Simulation summary

| formula | case | functional | remark | result |
|---|---|---|---|---|
| α-cristobalite SiO2(101) with 4.9 single silanols per nm² | reaction O-H* + Cr(acac)3 → O-Cr(acac)2* + Hacac (first ligand exchange), 1.63 nm² cell | ωB97M-V//r2SCAN+rVV10 | r2SCAN+rVV10 missed its lab check on barriers; the saddle may be that of another motion | activation barrier (from the adsorbed state) 1.27 eV; reverse barrier (from the adsorbed products) 1.14 eV |
| β-Si3N4(0001) slab with 6.0 NH2 and 6.0 NH surface sites per nm² | reaction B-N-H* + BCl3 → B-N-BCl2* + HCl (next cycle's ligand exchange; following N-H* + BCl3 → N-BCl2* + HCl and then N-BCl2* + NH3 → N-BCl(NH2)* + HCl and then N-BCl(NH2)* + NH3 → N-B(NH2)2* + HCl; the grafted B is bonded to one NH of the surface), 1.50 nm² cell | RPBE//r2SCAN+rVV10 | r2SCAN+rVV10 missed its lab check on barriers | activation barrier (from the adsorbed state) 0.35 eV; transition-state energy (relative to the separated reactants) -0.35 eV; reverse barrier (from the adsorbed products) 0.27 eV; overall barrier (largest rise from any state to a later one, desorption included) 0.35 eV |
| ZnF2(110) slab | ligand transfer F* + HCOOH → HCOO* + HF, which hands HCOO to a top Zn atom (originally bonded to 5 F), 1.65 nm² cell | HSE06-D3(BJ)//r2SCAN+rVV10 | r2SCAN+rVV10 missed its lab check on barriers | activation barrier (from the adsorbed state) 0.98 eV; transition-state energy (relative to the separated reactants) -0.34 eV; reverse barrier (from the adsorbed products) 0.40 eV |
| HfF4(100) slab | ligand transfer F* + SnCl4 → Cl* + SnFCl3, which hands Cl to a top Hf atom (originally bonded to 6 F), 1.52 nm² cell | RPBE//r2SCAN+rVV10 | r2SCAN+rVV10 missed its lab check on barriers; a higher saddle may lie on the way | activation barrier (from the adsorbed state) 0.43 eV; transition-state energy (relative to the separated reactants) 1.05 eV; reverse barrier (from the adsorbed products) 0.02 eV; overall barrier (largest rise from any state to a later one, desorption included) 1.05 eV |
| Ge(110) surface with each topmost Ge atom bonded to one H atom | etch step (*Ge)(*GeH)2Ge• + CCl4(g) → (*Ge)(*GeH)2GeCl + CCl3(g) (the dangling bond taking Cl from CCl4), 1.36 nm² cell | RPBE//r2SCAN+rVV10 | r2SCAN+rVV10 missed its lab check on barriers; semilocal DFT tends to lower or remove radicals' barriers | activation barrier (from the adsorbed state) 0.05 eV; transition-state energy (relative to the separated reactants) 0.23 eV; reverse barrier (from the adsorbed products) 0.78 eV; overall barrier (largest rise from any state to a later one, desorption included) 0.23 eV |
| clean TiN(100) | reaction SiH3* → SiH2* + H* (further dissociation; following SiH3(NiPr2) → SiH3* + NiPr2*; the grafted Si is bonded to no atom of the surface), 1.16 nm² cell | rev-vdW-DF2//r2SCAN+rVV10 | not checked against measurements | activation barrier 0.90 eV; reverse barrier 0.44 eV |
| Si(110) surface with each topmost Si atom bonded to one H atom | etch step (*Si)(*SiH)2Si(NH2) + HF(g) → (*Si)(*SiH)SiF(NH2) + *SiH2 (HF breaking the Si-Si chain bond), 1.25 nm² cell | HSE06-D3(BJ)//r2SCAN+rVV10 with a ωB97M-V cluster correction | r2SCAN+rVV10 missed its lab check on barriers | activation barrier (from the adsorbed state) 2.17 eV; transition-state energy (relative to the separated reactants) 1.70 eV; reverse barrier 1.89 eV |
| clean MgO(100) | ligand transfer O* + Hacnac → O-H* + acnac* (acnac = 4-iminopent-2-en-2-olate), which hands acnac to a top Mg atom (originally bonded to 5 O), 1.41 nm² cell | rev-vdW-DF2//r2SCAN+rVV10 | not checked against measurements; the ligand ends on another atom | activation barrier (from the adsorbed state) 0.37 eV; transition-state energy (relative to the separated reactants) -0.56 eV; reverse barrier 0.07 eV; overall barrier (largest rise from any state to a later one) 0.37 eV |
| clean aluminum (111) surface | reaction N2H4 → NH2* + NH2* (dissociative adsorption), 1.10 nm² cell | RPBE//r2SCAN+rVV10 | r2SCAN+rVV10 missed its lab check on barriers; a structure isn't fully relaxed | activation barrier (from the adsorbed state) 0.59 eV; transition-state energy (relative to the separated reactants) 0.22 eV; reverse barrier 1.96 eV |
| adsorbate-free AlN(11-20) | reaction B(C2H5)3(g) → B(C2H5)2* + C2H5* (dissociative adsorption; B(C2H5)2 goes to the N atom and C2H5 to the Al atom) at two bonded surface atoms (bare Al and bare N), 1.07 nm² cell | rev-vdW-DF2//r2SCAN+rVV10 | r2SCAN+rVV10 missed its lab check on barriers | activation barrier (from the adsorbed state) 0.46 eV; transition-state energy (relative to the separated reactants) -1.55 eV; reverse barrier 0.37 eV |
| GaN(0001) with F:Ga(top) = 3:4 | ligand transfer F* + Hhfac → hfac* + HF, which hands hfac to a top Ga atom (originally bonded to 3 N and 3 F), 1.40 nm² cell | rev-vdW-DF2//r2SCAN+rVV10 | r2SCAN+rVV10 missed its lab check on barriers; a higher saddle may lie on the way; other bonds change too; the polar slab has an unscreened field | activation barrier (from the adsorbed state) 0.36 eV; reverse barrier (from the adsorbed products) 1.03 eV; overall barrier (largest rise from any state to a later one, desorption included) 1.20 eV |
| 4H-SiC(0001), with one OH on each top Si atom | reaction O-H* + AlMe3 → O-AlMe2* + CH4 (first ligand exchange), 0.98 nm² cell | RPBE//r2SCAN+rVV10 | r2SCAN+rVV10 missed its lab check on barriers; a lower path may exist; on the hexagonally stacked one of this polytype's two terraces | activation barrier (from the adsorbed state) 0.53 eV; transition-state energy (relative to the separated reactants) 0.90 eV; reverse barrier (from the adsorbed products) 2.29 eV; overall barrier (largest rise from any state to a later one, desorption included) 0.90 eV |